Simulation summary

Compound	System	Theory	Remark	Result
amorphous In-Ga-Zn-O (In:Ga:Zn = 3:1:2)	In atom (bonded to 5 O; 2.97 Å from the defect) at interstitial H (charge -1; as H on metal; nearest metals Zn at 1.7 Å, Zn at 1.7 Å, In at 3.0 Å, In at 3.2 Å and Ga at 3.3 Å)	r2SCAN meta-GGA	not checked against measurements; a learned potential made the glass; the structure isn't a minimum in HSE06; usually not the lowest form at this charge; includes a lasting rearrangement of the glass; without the cell's charged background, about 0.2 eV higher per unit of positive charge; with the core hole its sign may differ	initial-state ΔBE(In 1s) vs. the In mean in the defect-free film 0.14 eV; In 1s binding energy shift in the initial-state approximation, relative to the same atom without the defect 0.00 eV
amorphous In-Ga-Zn-O (In:Ga:Zn = 10:1:1)	In atom (neighbours O at 2.08, 2.09, 2.09, 2.16 and 2.23 Å; nearest metal In at 3.14 Å), quenched, defect-free, sample ID 4	r2SCAN meta-GGA	not checked against measurements; a learned potential made the glass	initial-state ΔBE(In 1s) vs. the In mean in the defect-free film -0.11 eV
InGaZnO4 in the amorphous phase	In atom (bonded to 5 O; 2.76 Å from the defect) at interstitial H (charge +1; as a hydroxyl; nearest metals Ga at 2.5 Å, In at 2.6 Å, In at 2.8 Å, Zn at 2.8 Å and Ga at 2.8 Å)	r2SCAN meta-GGA	not checked against measurements; a learned potential made the glass; without the cell's charged background, about 0.2 eV higher per unit of positive charge; with the core hole its sign may differ	initial-state ΔBE(In 1s) vs. the In mean in the defect-free film 0.41 eV; In 1s binding energy shift in the initial-state approximation, relative to the same atom without the defect 0.40 eV
amorphous indium-gallium oxide (1:1 In:Ga)	In atom (bonded to 5 O; 2.83 Å from the defect) at interstitial H (charge +1; as a hydroxyl; nearest metals In at 2.6 Å, In at 2.7 Å, Ga at 2.8 Å, In at 2.8 Å and Ga at 2.9 Å)	r2SCAN meta-GGA	not checked against measurements; a learned potential made the glass; without the cell's charged background, about 0.2 eV higher per unit of positive charge; with the core hole its sign may differ	initial-state ΔBE(In 1s) vs. the In mean in the defect-free film -0.14 eV; In 1s binding energy shift in the initial-state approximation, relative to the same atom without the defect 0.20 eV